DFT (PBEsol) predicts that diffusion of the Si vacancy along the (112)[1-10] symmetric tilt grain boundary in C11b WSi2 (remark: not checked against measurements) has an activation energy for migration along [1-10] of 1.34 eV, an activation energy for migration along [11-1] of 1.88 eV, an excess migration barrier over bulk for the easiest direction of 0.67 eV and a migration barrier in the easiest direction minus the bulk's, plus the segregation energy of -0.71 eV. RPBE//r2SCAN+rVV10 gives the etch step *WOF + *F → WOF2(g) (the W is an adatom, and takes F from the terrace) on W(110) with 0.9 F/nm² on the terrace (surface area of 1.13 nm² per cell) (remark: not checked against measurements; a higher saddle may lie on the way) a forward activation energy of 0.37 eV and a barrier for the reverse step, starting from the adsorbed products of 0.10 eV.